First-principles data

crystal & space group & system & theory & remark & result \\
\hline
monoclinic CdHgSe$_{2}$ & Cm & under an applied pressure of 4 GPa & DFT (PBEsol) & - & lowest optical phonon frequency at Γ (imaginary shown as negative) 10.83 cm⁻¹ \\
tetragonal AgPd$_{5}$Se & P4/mmm & - & DFT-LDA & - & volume 15 Å3/atom \\
tetragonal SnNiCdSe$_{4}$ & I-4 & - & DFT-LDA & not the ground state & mean density of states in a window of roughly ±0.2 eV centred on E$_{F}$ 0.744 states/eV per atom; DOS spin polarization near E$_{F}$ -51.60 %; largest on-site spin moment 0.999 μ_B \\
tetragonal Cd$_{2}$La$_{3}$ & I4/mmm & - & r2SCAN meta-GGA & - & mean density of states in a window of roughly ±0.4 eV centred on E$_{F}$ 1.091 states/eV per atom; ω$_{max}$(Γ) of the simulation cell 115.7 cm⁻¹ \\
triclinic Hf$_{3}$Sr$_{3}$Sb$_{2}$P$_{4}$ & P-1 & - & WC & - & volume 24 Å3/atom \\
tetragonal YSrNO & P4/mmm & - & MACE-MPA-0 (machine-learned potential) & - & Voigt–Reuss–Hill shear modulus 82.93 GPa; Hill-averaged Young's modulus 198.9 GPa; elastic stiffness coefficient c$_{11}$ 257.5 GPa; elastic stiffness coefficient c$_{12}$ 69.73 GPa; elastic stiffness coefficient c$_{13}$ 44.35 GPa; elastic stiffness coefficient c$_{33}$ 180.3 GPa \\
tetragonal TiCu$_{4}$Te$_{4}$ & I-42m & under an applied pressure of 4 GPa & DFT (PBEsol) & without LO-TO splitting & highest phonon wavenumber at q = 0 (without LO–TO splitting) 299 cm⁻¹ \\
tetragonal ZnLa$_{2}$Ca & P4mm & - & DFT (PBEsol) & - & formation energy per atom -0.1 eV per atom \\
orthorhombic Pb$_{3}$S$_{2}$Se & Immm & - & DFT (PBEsol) & without LO-TO splitting & highest phonon wavenumber at q = 0 (without LO–TO splitting) 203 cm⁻¹ \\
orthorhombic HfCu$_{2}$Rb$_{2}$S$_{4}$ & C222 & +3% uniaxial strain parallel to [001] & LDA+U & - & ΔE vs. the undeformed cell 4.535 meV per atom; uniaxial tensile stress (negative in compression) 2.162 GPa \\
tetragonal Al$_{2}$PdHf & P4/mmm & in the unit cell of HfPdGa$_{2}$ & N12 & - & mean density of states in a window of roughly ±0.2 eV centred on E$_{F}$ 0.410 states/eV per atom; Fermi velocity averaged over the Fermi surface 6.178 10⁵ m/s \\
tetragonal Li$_{2}$AgPS$_{4}$ & I-42m & +4.5% shear deformation between [100] and [001] & M06-2X & - & calculated lowest direct band-gap energy E$_{dir}$ 6.218 eV \\
hexagonal Sc$_{2}$O & P6$_{3}$mc & - & r2SCAN meta-GGA & without LO-TO splitting & highest phonon wavenumber at q = 0 (without LO–TO splitting) 416 cm⁻¹ \\
tetragonal SnIn$_{2}$S & I-42d & -1.5% biaxial strain parallel to (001) & DFT-LDA & - & ΔE vs. the undeformed cell 2.368 meV per atom; average in-plane normal stress (+ tensile, − compressive) -0.813 GPa \\
monoclinic SnGaTlHgBr$_{4}$ & Cm & - & HSEsol & - & volume 31 Å3/atom \\
BaCa2P2 & P-3m1 & +3% uniaxial strain along [11-20] & rev-vdW-DF2 & - & volume 31 Å3/atom \\
trigonal ZrPt$_{2}$S$_{3}$Se$_{3}$ & P3m1 & under an applied pressure of 2 GPa & optB88-vdW & - & volume 21 Å3/atom \\
Hf3SnO8 & P-43m & - & HSE06 hybrid DFT & - & calculated lowest direct band-gap energy E$_{dir}$ 5.821 eV \\
cubic SnAuSb & F-43m & - & PBEsol+D3 & - & mean density of states in a window of roughly ±0.2 eV centred on E$_{F}$ 0.347 states/eV per atom; Fermi velocity averaged over the Fermi surface 6.580 10⁵ m/s; Voigt–Reuss–Hill shear modulus 14.34 GPa; Hill-averaged Young's modulus 40.71 GPa; elastic stiffness coefficient c$_{11}$ 122.4 GPa; elastic stiffness coefficient c$_{12}$ 65.41 GPa \\
Al2PSb & P3m1 & +1% biaxial strain in the (0001) plane & PET-OMAD-S (machine-learned potential) & - & volume 25 Å3/atom \\
hexagonal VZr$_{2}$Ta$_{2}$N$_{5}$ & P-6m2 & - & TM & - & mean density of states in a window of roughly ±0.2 eV centred on E$_{F}$ 0.417 states/eV per atom \\
GaInNAs & Pmn21 & -2% biaxial strain in the (001) plane & r2SCAN meta-GGA & - & maximum distance from Ga to its first-shell neighbors 1.932 Å; strain component in the direction normal to (001) 2.197 % \\
BaTiN2 & P4/nmm & - & r2SCAN+rVV10 & doubtful & electron effective mass 0.30 m0 \\
InGaSbAs & Cc & - & BEEF-vdW & - & ω$_{max}$(Γ) of the simulation cell 223.9 cm⁻¹ \\